otherwise H-covered Si(001)-2×1, reaction C2H5* → H* + C2H4(g) (β-hydride elimination; the group's β H atom goes to the Si atom that bore the alkyl) at the two atoms of one dimer (Si-C2H5 and Si-H), 2.36 nm² cell | ωB97M-V//r2SCAN+rVV10 with a CCSD(T) cluster correction (remark: not checked against measurements) | activation barrier: 3.83 eV | reverse barrier (from the adsorbed products): 2.42 eV
α-cristobalite SiO2(101) with 4.9 single silanols per nm², reaction O-AlEt2* + NH2 → O-AlEt(CH2CH2)* + NH3 (hydrogen abstraction by a radical; following O-H* + AlEt3 → O-AlEt2* + C2H6; the grafted Al is bonded to one O and one OH of the surface), 1.63 nm² cell | rev-vdW-DF2//r2SCAN+rVV10 (remark: not checked against measurements; depends by tenths of an eV on whether the radical is hydrogen-bonded; depends on whether the radical takes a hydrogen bond) | activation barrier (from the adsorbed state): 0.04 eV | transition-state energy (relative to the separated reactants): -0.53 eV | reverse barrier (from the adsorbed products): 0.84 eV | overall barrier (largest rise from any state to a later one, desorption included): 0.76 eV